With r²SCANh, we obtain for Sr27Se20S6 (Immm) (remark: the crystal is unstable) a ΔE for loss of solid elemental Se of 4.80 eV per Se atom.

Calculations on MgAl2Se4 (I-4) with r2SCAN yield a ΔE for loss of solid elemental Se of 1.74 eV per Se atom and a first-step mass loss due to Se release of 60.1 %.

With r²SCAN+rVV10, we obtain for LaAsSe (Pnma) (remark: the crystal is unstable) a ΔE for loss of solid elemental Se of 1.73 eV per Se atom.

Calculations on Y2MgSe4 (C2/m) with r²SCAN+rVV10 (remark: the crystal is unstable) yield a ΔE for loss of solid elemental Se of 1.99 eV per Se atom.

With r2SCAN, we obtain for MgScAlSe4 (Imma) (remark: the crystal is unstable) a ΔE for loss of solid elemental Se of 1.54 eV per Se atom.

Calculations on InSe (I4/mcm) with r²SCAN+rVV10 (remark: the crystal is unstable) yield a ΔE for loss of solid elemental Se of 1.13 eV per Se atom.

Calculations on NaInSe2 (R-3m) with r²SCAN+rVV10 yield a ΔE for loss of solid elemental Se of 1.29 eV per Se atom.